Computed values

free-standing 2H-MoS$_2$ monolayer with Br at the S site / rev-vdW-DF2 (remark: a lower bound, as the guest's own compounds aren't counted; not checked against measurements) / neutral defect formation energy under Mo-rich conditions, with μ_Br referenced to solid Br: 0.48 eV / neutral defect formation energy under S-rich conditions, with μ_Br referenced to solid Br: 1.82 eV